First-principles data

| crystal | functional | base-10 logarithm of the per-site forward rate constant in s⁻¹ at 200 °C and unit coverages | base-10 logarithm of the per-site forward rate constant in s⁻¹ at 300 °C and unit coverages | base-10 logarithm of the per-site forward rate constant in s⁻¹ at 400 °C and unit coverages | log10 of the backward rate constant in site⁻¹ s⁻¹ at 300 °C and unit coverages |
|---|---|---|---|---|---|
| *CCHCH2CCCH2CHC + *O → *CCHCH2CCCHCHC + *OH on Rh(211) | harmonic transition-state theory on RPBE//rev-vdW-DF2 | 3.0 | 4.8 | 6.0 | -1.1 |